Computed values

compound & system & theory & remark & result \\
\hline
substitutional S (Ru site, 4.2 Å deep) in Ru/Si-terminated RuSi(110) (CsCl prototype) & - & rev-vdW-DF2 & - & vertical position of S above the clean surface's outermost atoms -3.67 Å; S off-centering distance 0.68 Å; d$_{min}$(S–Si) 2.25 Å; d$_{min}$(S–Ru) 2.47 Å; Bader charge of the sulfur atom -0.86 e; maximum displacement of the host atoms 0.35 Å \\
one S atom filling a monovacancy 1.2 Å beneath the Rh(110) surface & S moves off-site on relaxation & rev-vdW-DF2 & - & vertical position of S above the clean surface's outermost atoms 0.71 Å; S off-centering distance 1.92 Å; d$_{min}$(S–Rh) 2.34 Å; Bader charge of the sulfur atom -0.34 e; maximum displacement of the host atoms 0.13 Å \\
Si-terminated (112) slab of tetragonal MoSi$_2$ with S substituted at one Si site 0.5 Å below the surface & - & rev-vdW-DF2 & metastable, as a structure with a displaced host atom lies lower & vertical position of S above the clean surface's outermost atoms -0.47 Å; S off-centering distance 0.07 Å; d$_{min}$(S–Mo) 2.50 Å; d$_{min}$(S–Si) 2.58 Å; Bader charge of the sulfur atom -0.79 e; maximum displacement of the host atoms 0.52 Å \\
S_Nb in NbSi$_2$(10$\bar{1}$2) (Si-terminated, site depth 0.7 Å) & S moves off-site on relaxation & rev-vdW-DF2 & - & vertical position of S above the clean surface's outermost atoms 0.89 Å; S off-centering distance 2.34 Å; d$_{min}$(S–Si) 2.10 Å; d$_{min}$(S–Nb) 2.53 Å; Bader charge of the sulfur atom -1.00 e; maximum displacement of the host atoms 0.82 Å \\
S* on Cu(111) & 2.0 S/nm², most stable site & rev-vdW-DF2 & - & vertical position of S above the clean surface's outermost atoms 1.67 Å; d$_{min}$(S–Cu) 2.23 Å; Bader charge of the sulfur atom -0.53 e \\
S-substituted W(100) (one host atom replaced in the top layer) & S moves off-site on relaxation & rev-vdW-DF2 & metastable, as the impurity lies over 1 eV lower away from the site & vertical position of S above the clean surface's outermost atoms 0.48 Å; S off-centering distance 1.47 Å; d$_{min}$(S–W) 2.39 Å; Bader charge of the sulfur atom -0.81 e; maximum displacement of the host atoms 0.40 Å \\
S in place of one Si atom 3.0 Å below the Co/Si-terminated CoSi(100) surface & - & rev-vdW-DF2 & - & vertical position of S above the clean surface's outermost atoms -2.93 Å; S off-centering distance 0.06 Å; d$_{min}$(S–Co) 2.20 Å; Bader charge of the sulfur atom -0.57 e; maximum displacement of the host atoms 0.18 Å \\
S in place of one Ta atom in the top plane of the Ta(110) surface & S relaxes off the site & rev-vdW-DF2 & - & vertical position of S above the clean surface's outermost atoms 0.65 Å; S off-centering distance 1.33 Å; d$_{min}$(S–Ta) 2.48 Å; Bader charge of the sulfur atom -1.10 e; maximum displacement of the host atoms 0.28 Å \\
one S atom filling a monovacancy 0.7 Å beneath the Ru(10$\bar{1}$0) surface & S moves off-site on relaxation & rev-vdW-DF2 & - & vertical position of S above the clean surface's outermost atoms 0.70 Å; S off-centering distance 1.38 Å; d$_{min}$(S–Ru) 2.53 Å; Bader charge of the sulfur atom -0.56 e; maximum displacement of the host atoms 0.13 Å \\
atomic S on the Al/Ir-terminated IrAl(110) surface & 2.0 S atoms/nm², most stable site & rev-vdW-DF2 & - & vertical position of S above the clean surface's outermost atoms 1.58 Å; d$_{min}$(S–Al) 2.26 Å; d$_{min}$(S–Ir) 2.42 Å; Bader charge of the sulfur atom -0.74 e \\
sulfur incorporated at one Si lattice site 4.6 Å beneath the NiSi$_2$(111) surface (Si-terminated) & - & rev-vdW-DF2 & - & vertical position of S above the clean surface's outermost atoms -4.58 Å; S off-centering distance 0.03 Å; d$_{min}$(S–Ni) 2.38 Å; d$_{min}$(S–Si) 2.78 Å; Bader charge of the sulfur atom -0.52 e; maximum displacement of the host atoms 0.09 Å \\
interstitial S atom in the subsurface layers of the Al/Ni-terminated NiAl(110) slab & S: 1.4 at./nm², strongest-binding site 2.15–4.3 Å deep & rev-vdW-DF2 & a whole plane shifted sideways, so it may depend on the slab's size; metastable, as a structure with a displaced host atom lies lower & vertical position of S above the clean surface's outermost atoms -2.56 Å; d$_{min}$(S–Ni) 2.14 Å; d$_{min}$(S–Al) 2.20 Å; Bader charge of the sulfur atom -1.29 e \\